Calculated properties

## thermal-mode ALD Ru on Ru(10-11) (precursor: Ru(1,3-CHD)(CO)3, co-reactant: O3), doses: 10 Pa for 2 s then 100 Pa for 10 s, with 5 s purges, chd: 1,3-cyclohexadiene
a mean-field microkinetic model on r²SCAN+rVV10//rev-vdW-DF2 (worse than guessing on published processes) results
remark: this model missed its lab check; the precursor already loosens a ligand as it lands; the model has no sink for the precursor's carbon, so any that stays limits growth; saturation is unsure, as dense layers rebuild the surface; unlimited, CVD-like growth from an endless supply of gas
net Ru growth per cycle at 200 °C: 300 atoms/nm²
net Ru growth per cycle at 300 °C: 33000 atoms/nm²